Computed values

crystal & symmetry & system & functional & remark & result \\
\hline
triclinic AuCu5Sn4 & P1 & neutral Sn monovacancy (V(Sn)) (site 2 of 4), supercell of 30 atoms & r²SCAN & - & mean outward shift of the defect site's first shell of neighbours -0.385 Å; largest shift of a host atom 1.317 Å \\
tetragonal YGa6 & P4/nbm & neutral Ga monovacancy (V(Ga)) (3-fold site), supercell of 28 atoms & r²SCAN & - & mean outward shift of the defect site's first shell of neighbours -0.055 Å; largest shift of a host atom 0.717 Å \\
Li2SnS3 & C2/c & neutral Sn vacancy (site 2 of 2), 24-atom cell & r²SCAN & - & mean outward shift of the defect site's first shell of neighbours 0.018 Å; largest shift of a host atom 0.187 Å \\
Ti2Ni9Zn & P4/mmm & neutral Ti vacancy, 48-atom cell & PBEsol & - & mean outward shift of the defect site's first shell of neighbours -0.052 Å; largest shift of a host atom 0.064 Å \\
tetragonal Y4AuAg3 & P4/mmm & neutral antisite Y on the Au sublattice (Y(Au)), supercell of 32 atoms & r²SCAN & - & mean outward shift of the defect site's first shell of neighbours 0.158 Å; largest shift of a host atom 0.260 Å \\
CaMg6Y2 & P-31m & neutral Ca vacancy, 54-atom cell & r²SCAN & - & mean outward shift of the defect site's first shell of neighbours -0.043 Å; largest shift of a host atom 0.272 Å \\
orthorhombic ordered In0.2Ga0.2Al0.6N & Imm2 & neutral Al monovacancy (V(Al)) (site 2 of 3), supercell of 50 atoms & HSE06 & - & mean outward shift of the defect site's first shell of neighbours 0.255 Å; largest shift of a host atom 0.265 Å \\
orthorhombic ordered Al2Ge0.5Si0.5O5 & Amm2 & neutral Al monovacancy (V(Al)) (site 1 of 2), supercell of 48 atoms & r²SCAN & - & mean outward shift of the defect site's first shell of neighbours 0.169 Å; largest shift of a host atom 0.263 Å \\
rhombohedral B5P2As2Sb & R3m & neutral As monovacancy (V(As)) (site 2 of 2), supercell of 30 atoms & r²SCAN & - & mean outward shift of the defect site's first shell of neighbours 0.147 Å; largest shift of a host atom 0.156 Å \\
Pt2AuCu9 & P4/mmm & neutral Cu vacancy (site 1 of 4), 48-atom cell & r²SCAN & - & mean outward shift of the defect site's first shell of neighbours -0.020 Å; largest shift of a host atom 0.069 Å \\
tetragonal La2Pd4InGe3 & P-4m2 & neutral Pd monovacancy (V(Pd)) (site 2 of 3), supercell of 30 atoms & r²SCAN & - & mean outward shift of the defect site's first shell of neighbours -0.035 Å; largest shift of a host atom 0.131 Å \\
tetragonal La2Sb & P4/nmm & neutral Sb monovacancy (V(Sb)), supercell of 24 atoms & r²SCAN & - & mean outward shift of the defect site's first shell of neighbours 0.022 Å; largest shift of a host atom 0.077 Å \\
tetragonal Y2AuZn7 & P-4m2 & neutral Y monovacancy (V(Y)), supercell of 30 atoms & r²SCAN & - & mean outward shift of the defect site's first shell of neighbours 0.003 Å; largest shift of a host atom 0.094 Å \\
Ga4AlBP6 & P3m1 & neutral Al-on-B antisite, 48-atom cell & r²SCAN & doubtful: the result may have an error that comes from the set-up or the analysis & mean outward shift of the defect site's first shell of neighbours 0.251 Å \\
Pt4SSe5Te2 & Pm & neutral Pt vacancy (next to 1 S, 3 Se and 2 Te), 24-atom cell & r2SCAN+D3(BJ) & - & mean outward shift of the defect site's first shell of neighbours -0.117 Å; largest shift of a host atom 0.530 Å \\
Sr2Pt3AgSn4 & P-4m2 & neutral Sr vacancy, 30-atom cell & r²SCAN & - & mean outward shift of the defect site's first shell of neighbours -0.018 Å; largest shift of a host atom 0.102 Å \\
orthorhombic Ir3Ni & Pmmm & neutral Ni monovacancy (V(Ni)), supercell of 32 atoms & r²SCAN & - & mean outward shift of the defect site's first shell of neighbours -0.020 Å; largest shift of a host atom 0.021 Å \\
LiAlSe2 & Pna21 & neutral Se vacancy (site 2 of 2), 32-atom cell & HSE06 & - & mean outward shift of the defect site's first shell of neighbours 0.141 Å; largest shift of a host atom 1.034 Å \\
monoclinic ZrCu3 & C2/m & neutral antisite Cu on the Zr sublattice (Cu(Zr)) (20-fold site), supercell of 36 atoms & r²SCAN & - & mean outward shift of the defect site's first shell of neighbours -0.040 Å; largest shift of a host atom 0.239 Å \\
rhombohedral Zr6Ti12O & R-3m & neutral Ti monovacancy (V(Ti)) (13-fold site), supercell of 38 atoms & r²SCAN & - & mean outward shift of the defect site's first shell of neighbours 0.126 Å; largest shift of a host atom 0.131 Å \\
monoclinic Mo9NiSi6 & C2 & neutral Mo monovacancy (V(Mo)) (15-fold site), supercell of 32 atoms & r²SCAN & - & mean outward shift of the defect site's first shell of neighbours -0.028 Å; largest shift of a host atom 0.203 Å \\
trigonal ordered PtS1.5Se0.5 & P3m1 & neutral antisite Se on the S sublattice (Se(S)) (site 3 of 6), supercell of 36 atoms & r2SCAN+D3(BJ) & - & mean outward shift of the defect site's first shell of neighbours 0.044 Å; largest shift of a host atom 0.061 Å \\
Ag5Al & P4/mmm & neutral Al-on-Ag antisite (site 3 of 3), 24-atom cell & r²SCAN & - & mean outward shift of the defect site's first shell of neighbours -0.021 Å; largest shift of a host atom 0.031 Å \\
tetragonal Ti2Co & I4/mcm & neutral Ti monovacancy (V(Ti)), supercell of 24 atoms & r²SCAN & doubtful: the result may have an error that comes from the set-up or the analysis & mean outward shift of the defect site's first shell of neighbours -0.035 Å \\
tetragonal BaIr2B2 & I4/mmm & neutral B monovacancy (V(B)), supercell of 25 atoms & PBEsol & - & mean outward shift of the defect site's first shell of neighbours 0.018 Å; largest shift of a host atom 0.061 Å \\
cubic dititanium carbide (Ti2C) & Fd-3m & neutral C monovacancy (V(C)), supercell of 24 atoms & r²SCAN & - & mean outward shift of the defect site's first shell of neighbours 0.016 Å; largest shift of a host atom 0.049 Å \\
tetragonal IrCoNi4Al6 & I4mm & neutral antisite Ni on the Al sublattice (Ni(Al)) (next to 6 Al, 2 Co, 2 Ir and 4 Ni), supercell of 24 atoms & r²SCAN & - & mean outward shift of the defect site's first shell of neighbours -0.007 Å; largest shift of a host atom 0.059 Å \\
cubic ordered Cd0.5Zn0.5S & F-43m & neutral S monovacancy (V(S)) (next to 4 Cd), supercell of 32 atoms & HSE06 & - & mean outward shift of the defect site's first shell of neighbours -0.440 Å; largest shift of a host atom 0.442 Å \\
orthorhombic Mn5PtNi6 & Pmmm & neutral Ni monovacancy (V(Ni)) (next to 6 Mn, 4 Ni and 2 Pt), supercell of 24 atoms & PBEsol & - & mean outward shift of the defect site's first shell of neighbours -0.030 Å; largest shift of a host atom 0.165 Å \\
KBaSb & P31m & neutral K vacancy, 27-atom cell & r²SCAN & - & mean outward shift of the defect site's first shell of neighbours -0.085 Å; largest shift of a host atom 0.250 Å \\
Sr2Rh4Ga3Sn & P-4m2 & neutral Sn-on-Ga antisite (5-fold site), 30-atom cell & r²SCAN & - & mean outward shift of the defect site's first shell of neighbours 0.095 Å; largest shift of a host atom 0.110 Å \\
tetragonal Sc2Zn2Sn & P4/mbm & neutral Sn monovacancy (V(Sn)), supercell of 30 atoms & r²SCAN & - & mean outward shift of the defect site's first shell of neighbours -0.156 Å; largest shift of a host atom 0.159 Å \\